CaMgAgY (F-43m), uniaxial strain ε = +2.4% along [110]; hybrid DFT (HSE06); softest optical mode frequency at q = 0 (negative if unstable) 59.18 cm⁻¹
Li2ScTlS2Se2 (P1), uniaxial strain ε = -1.5% along [010]; hybrid DFT (HSE06); V/N 24.9 Å³/atom